DFT results

B2GP-PLYP-D3(BJ)//ωB97X-D3(BJ) run on gaseous PtF6, name: platinum hexafluoride (remark: the singlet is spin-contaminated, so the true gap is probably about twice this) finished: singlet energy relative to the triplet (without ZPE) = 0.14 eV
a collision-limit estimate on CCSD(T)//PBE0-D3(BJ) run on gas-phase reaction AlCl2(NHtBu) → AlCl2 + NHtBu (remark: not checked against measurements) finished: log10 of the upper limit to the high-pressure-limit rate constant (s⁻¹) at 200 °C = -26.6, log10 of the upper limit to the high-pressure-limit rate constant (s⁻¹) at 300 °C = -18.4, log10 of the upper limit to the high-pressure-limit rate constant (s⁻¹) at 400 °C = -12.7
r2SCAN+rVV10 run on SiCl4 adsorbed on Si0.5Ge0.5(100)-(2×1), with one Cl on each dimer atom, coverage 0.82 per nm², intact (remark: not checked against measurements; one random arrangement of the alloy) finished: adsorption energy E_ads (negative = exothermic) = -0.29 eV
rev-vdW-DF2 run on reaction Ir(Me-amd)(CO)2* → Ir(CO)2* + Me-amd* on Al/Ir-terminated IrAl(110), Me-amd: N,N'-dimethylacetamidinate finished: length of the breaking Ir-N bond in the transition state = 2.62 Å, transition-state imaginary-mode wavenumber with immobile slab atoms, sign dropped = 81 cm-1, q_ads(TS), net Bader charge = -1.17 e, ZPE correction to the forward barrier = -0.01 eV